Simulation summary

crystal; system; functional; remark; PE vs. resting slab + distant projectile [eV]
bare W(100); one impact of a neutral 25 eV He atom, incident along the normal, on a line that passes 1.19 Å from W at the top and 1.11 Å from W 1.5 Å below the top, slab at 0 K, at the moment of the greatest force on the projectile; PBEsol on r2SCAN geometries; "not checked against measurements; one trajectory, not a mean"; 19.59